First-principles data

Crystal	Symmetry	System	measured	Theory	Remark	Result
IrSi2	Fm-3m	-2.4% axial strain in the [001] direction	-	DFT (r2SCAN)	-	density 9.020 g/cm³; mean distance to the nearest neighbour 2.459 Å; shortest distance from Si to its first shell of neighbours 2.459 Å; longest distance from Si to its first shell of neighbours 2.459 Å; mean transverse strain 1.143 %
Sr3ZrTi2O9	P4/mmm	-1.5% (001) biaxial strain	-	rigid-ion Morse (force field)	-	energy relative to the unstrained cell 6.500 meV/atom; mean in-plane stress, positive in tension -5.538 GPa
TiWAl	Fmm2	-2.4% axial strain in the [010] direction	-	DFT-PBEsol	-	theoretical band gap 0.00 eV
ordered Sn0.5Si0.5O2	P321	-	-	DFT-PBEsol	without LO-TO splitting	top optical phonon 1160 cm⁻¹
Ti3Nb2Ru5	P2/m	-	-	DFT-PBEsol	-	volume 14.6 Å³ per atom
Mg2TiGeO6	R3	-	-	rigid-ion Morse (force field)	-	elastic constant C44 59.88 GPa
Ba3Ru2S7	C2/m	at 1 GPa	-	DFT (LDA)	-	density of states within about 0.4 eV of the Fermi level 0.692 states/eV per atom
alpha-quartz SiO2	P3221	+1% (0001) biaxial strain	-	non-SCC DFTB (tight binding)	-	lowest optical phonon at the zone centre (negative if imaginary) 104.2 cm⁻¹
ordered In0.25Ga0.75P0.75Sb0.25	Pmm2	-1.2% axial strain in the [100] direction	-	DFT-PBE	doubtful	density of states within about 0.2 eV of the Fermi level 0.030 states/eV per atom
LaNi5Sn	P63/mmc	-	-	DFT-PBE	-	largest spin moment on one atom 0.010 μB
Al2GaNSb2	P3m1	-	-	DFT-PBEsol	-	density of states within about 0.2 eV of the Fermi level 0.273 states/eV per atom
Li4Co3WO8	R-3m	-	-	DFT (r2SCAN)	-	net moment 0.56 μB per atom
ordered Ga0.5Al0.5P	Cm	-	-	r2SCAN+D3(BJ)	-	volume 20.1 Å³ per atom
HfSi6C7	R3m	-	-	DFT-PBE	-	mean electron mass 1.05 electron masses
Hf2SiN4	Cc	-	-	DFT-PBE	-	energy of formation -1.32 eV per atom
CaPbF4	R-3m	-2% (0001) biaxial strain	-	DFT-PBEsol	-	theoretical band gap 4.41 eV
GdHgAl	P63/mmc	-	-	DFT-PBE	-	net moment 2.45 μB per atom
Ba5V3Mn2O15	P-3m1	-	-	DFT (r2SCAN)	-	net moment 0.36 μB per atom
ordered Mg0.5Cd0.5S0.5Se0.5	R3m	-	-	DFT-PBE	-	mean electron mass 0.17 electron masses
Co3Ni2Si10	Immm	-	-	DFT (r2SCAN)	-	energy of formation -0.43 eV per atom
t-Se	-	+3% axial strain in the [11-20] direction	unstrained Se (trigonal selenium, P3121): highest zone-centre phonon = 237 cm⁻¹ (single crystal, A1, Raman)	PBE+D3(BJ)	without LO-TO splitting	top optical phonon 206 cm⁻¹
GeSi2O6	C2/c	in the SnSi2O6 lattice	-	B3LYP	-	theoretical band gap 5.04 eV
AuScO2	P63/mmc	-	-	revPBE	-	theoretical band gap 1.77 eV
ordered ZnS0.5Se0.5	P-4m2	+1.5% (100) biaxial strain	-	DFT-PBEsol	-	lattice constant c 5.580 Å; density 4.741 g/cm³; mean distance to the nearest neighbour 2.372 Å; shortest distance from Zn to its first shell of neighbours 2.347 Å; longest distance from Zn to its first shell of neighbours 2.445 Å; strain normal to the (100) plane -1.094 %